HSE06 gives NaInTe2 (space group P-3m1) a calculated band gap of 1.00 eV.
sX-LDA gives Ag2InBS4 (space group I-4) (biaxial ε∥ = +1%, (001) plane) a calculated smallest direct gap of 2.155 eV.
PET-OMAD-S (machine-learned potential) predicts that ordered Mg0.75Hg0.25O (space group P3m1) has a bulk modulus of 107 GPa.
M11-L predicts that LiAgS (space group F-43m) has a calculated smallest direct gap of 0.959 eV.
AM05 gives Ca6Mg2Cu3Ag (space group I4mm) (remark: doubtful: it includes the strain energy of another functional's geometry) a formation energy of -0.04 eV per atom.
PET-OMat-S (machine-learned potential) gives Ag2InSnSb2 (space group R3m) (-2.25% uniaxial strain along [0001]) a volume of 26.3 Å³ per atom.
HISS+SOC predicts that MgCd2ZnO4 (space group Imma) has a calculated smallest direct gap of 2.863 eV.
PBEsol gives L12 NbRh3 (biaxial ε∥ = -1.5%, (110) plane) a lowest optical phonon at the zone centre (negative if imaginary) of 150.6 cm⁻¹.
r2SCAN predicts that WAl3 (space group Pmm2) has a volume of 15.2 Å³ per atom.
PET-OMAD-S (machine-learned potential) gives Hg2GeSiBi4 (space group I-4) a volume of 33.9 Å³ per atom.
CHGNet 0.3.0 (machine-learned potential) predicts that AlBAs2 (space group R3m) (pressurized to 10 GPa) (remark: without LO-TO splitting) has a highest zone-center phonon of 609 cm⁻¹.
SCAN predicts that NaGeP (space group P3m1) has a volume of 21.6 Å³ per atom.